DFT results

Compound	Space group	Case	Functional	Result
Pb₂CGe	R3m, no. 160	(11-20) slab, 6.1 Å thin film	DFT (PBEsol)	mean distance to the closest neighbouring atom 2.185 Å; film thickness (nucleus to nucleus) 5.427 Å; minimum distance between any two atoms 1.307 Å
Y₄O	Pm-3m, no. 221	chlorine at the oxygen position, 1-in-8 replacement	r2SCAN+D3(BJ)	substitution energy 2.49 eV